Calculated properties

crystal; space group; system; method; result
Ge2V2Te5; P-3m1; sheared by +3% between the [1-100] and [11-20] axes; rVV10; "density of states within about 0.2 eV of the Fermi level 0.828 states/eV per atom; spin polarisation near the Fermi level 94.72 %; largest spin moment on one atom 2.024 μB; energy relative to the unstrained cell 1.909 meV/atom; shear stress 0.720 GPa"
SbBP2; P3m1; -; MS2; "density of states within about 0.2 eV of the Fermi level 0.240 states/eV per atom; mean Fermi velocity 12.31 10⁵ m/s"